Calculated properties

According to r²SCAN, the (100) surface of RbHS (space group Cmcm) (9.8 Å film) has an ionisation energy of 4.54 eV. At the r²SCAN+SOC level, substitutional gallium on the germanium site (next to 4 Cu and 4 V) in Cu₂VZrGe₄ (space group P4mm, tetragonal) (1 in 16) shows a DOS near E_F (about ±0.4 eV) of 0.322 states/eV per atom. According to HSE, a (001)-oriented surface of PdScSi (space group Pnma, orthorhombic) (3.7 Å film) has a DOS near E_F (about ±0.2 eV) of 0.621 states/eV per atom. According to HSE, a (112̄0)-oriented surface of ordered YTe₀.₅S₀.₅ (space group P6₃/mmc, hexagonal) (4.0 Å film) has a calculated energy gap of 0.00 eV. According to PBEsol+D3, a two-dimensional structure of La₂GeI₂ (space group P3̄m1, trigonal) (3 layers) has an ionisation energy of 4.84 eV. According to GGA-PBEsol, substitutional arsenic on the germanium site in Ni₃PtGeSi₃ (space group R3, rhombohedral) (1 in 4) (remark: doubtful: the average over energy may be far from the value at the Fermi level itself, and can even change the other way) has a DOS near E_F (about ±0.4 eV) of 0.408 states/eV per atom. At the MS-PBEl level, a thin film exposing the (311) face of ytterbium trialuminide (about 8 Å thick, with Pb for the outermost Al) shows an electron work function of 3.56 eV. At the r²SCAN level, substitutional chromium on the manganese site (next to 4 Mn and 4 Sn) in SnCoMn₂ (space group F4̄3m, cubic) (1 in 16) (remark: doubtful: the run may have ended in a false, metastable or unconverged electronic or spin state) shows a DOS near E_F (about ±0.4 eV) of 0.380 states/eV per atom, an electron spin polarization in an energy window around E_F of -3.80 %, a total magnetization of the cell of 71 Bohr magnetons and a largest local spin magnetic moment μ_spin of 3.914 Bohr magnetons. According to BEEF-vdW, a neutral Zn vacancy (site 4 of 8) in Zn8S5Se3 (space group R3m) (48-atom cell) has a calculated largest energy gap near the Fermi level of 1.569 eV and a calculated ε(lowest unoccupied) − ε(highest occupied) of 0.000 eV. According to LDA, substitutional gallium on the tin site (site 3 of 3) in Sn₅SrTe₆ (space group C2/m, monoclinic) (1 in 15) has a calculated largest energy gap near the Fermi level of 0.433 eV and a calculated ε(lowest unoccupied) − ε(highest occupied) of 0.000 eV. At the PET-OMat-S+D3(BJ) (machine-learned potential) level, a neutral Li interstitial in Cd3STe2 (space group Imm2) (30-atom cell, from the pure elements) shows a defect formation enthalpy ΔH_f of -0.85 eV. According to r²SCAN+rVV10, a sheet of TlCuS (space group P4/nmm) (2 layers) (remark: doubtful) has a mean spacing of neighbouring layers of 8.353 angstrom. According to r²SCAN, substitutional titanium on the silicon site in Co₃Si (space group P6₃/mmc, hexagonal) (1 in 6) has an a of 4.918 angstrom, a lattice parameter c of 3.932 angstrom, a ⟨d⟩ from the doped site to its 12 NNs of 2.477 angstrom and a volume change per atom of 1.653 %. According to r²SCAN, Pt5Ni7 (space group C2/m) has a net spin moment of 0.62 μB per atom. At the MS-PBEl level, a (112̄0)-oriented surface of PdCaSeO₆ (space group P312, trigonal) (7.5 Å film) shows an EA of 5.49 eV. According to MS0, substitutional gold on the iridium site (site 2 of 3) in Ir₄FeY₂P₃ (space group C222, orthorhombic) (1 in 12) has a DOS near E_F (about ±0.4 eV) of 0.375 states/eV per atom, an electron spin polarization in an energy window around E_F of 13.61 %, a total magnetization of the cell of 7.59 Bohr magnetons and a largest local spin magnetic moment μ_spin of 2.451 Bohr magnetons. At the GGA-PBEsol level, a (001)-oriented surface of Rh₄Ir₅ (space group Immm, orthorhombic) (17.1 Å film) shows a surface energy of 3.22 J/m^2. At the LDA level, a (100)-oriented surface of PtCo₄Ir₂ (space group Imm2, orthorhombic) (5.2 Å film) (remark: doubtful: it includes the strain energy of another functional's geometry) shows a surface energy of 3.39 J/m^2. According to GGA-PBEsol, a (101̄0)-oriented surface of Au₂Nb (space group P6/mmm, hexagonal) (16.0 Å film) has a surface energy of 2.22 J/m^2. According to LDA, substitutional gold on the niobium site (site 2 of 2) in IrNb (space group Pmma, orthorhombic) (1 in 12) (remark: doubtful: it includes the strain energy of another functional's geometry) has a substitution energy E_sub of 1.11 eV. According to SevenNet-l3i5 (machine-learned potential), Zn₂Ag₂CaBa (space group P3̄m1, trigonal) has a formation energy per atom of -0.32 eV atom⁻¹. At the LDA level, substitutional gallium on the silicon site (site 3 of 6) in GeSi₃C (space group R3m, rhombohedral) (1 in 18) shows a DOS near E_F (about ±0.4 eV) of 0.133 states/eV per atom. According to GGA-PBEsol, Hf2MnB2 (space group P4/mbm) has a DOS near E_F (about ±0.4 eV) of 0.431 states/eV per atom. At the r²SCAN level, Cl substituting for F (4-fold site) in Tl5F3Br2 (space group C2/m) (1 in 9) shows a substitution energy E_sub of 1.59 eV. According to r²SCAN, a neutral Ag vacancy (next to 10 Ag and 2 Rh) in RhAg8 (space group I4/mmm) (27-atom cell) has a mean outward relaxation of the nearest neighbours around the defect of -0.038 angstrom and a largest atomic shift in the host crystal of 0.130 angstrom. At the HSE level, CuCo₂NbTi (space group Pmc2₁, orthorhombic) shows a formation energy per atom of 0.09 eV atom⁻¹. At the r²SCAN level, substitutional tin on the arsenic site (site 2 of 4) in Ga₈P₃As₄Sb (space group Pm, monoclinic) (1 in 8) shows a substitution energy E_sub of 1.80 eV. At the BLYP level, substitutional indium on the chromium site in L12 Pt₃Cr (space group Pm3̄m, cubic) (1 in 8) shows a DOS near E_F (about ±0.4 eV) of 1.127 states/eV per atom, an electron spin polarization in an energy window around E_F of 52.13 % and a largest local spin magnetic moment μ_spin of 2.988 Bohr magnetons. At the optB88-vdW level, a (010)-oriented surface of CrCuBaTe₃ (space group P2₁/m, monoclinic) (4.2 Å film) (remark: doubtful: it includes the strain energy of another functional's geometry) shows a surface energy of 0.50 J/m^2. At the r²SCAN level, Pt₂Ce (space group Fd3̄m, cubic) shows a DOS near E_F (about ±0.4 eV) of 0.905 states/eV per atom, an electron spin polarization in an energy window around E_F of 47.20 % and a largest local spin magnetic moment μ_spin of 0.966 Bohr magnetons. According to LDA+SOC, 3R-WS2 (space group R3m) has a calculated energy gap of 0.82 eV. Measurements on it find an optical gap of 2.07 eV (3R). At the HSE level, Al₂In₆GaScN₁₀ (space group C2, monoclinic) shows a ScIn₃AlN₅–GaIn₃AlN₅ mixing energy (Imm2 endmembers as reference) of 2.096 meV atom⁻¹.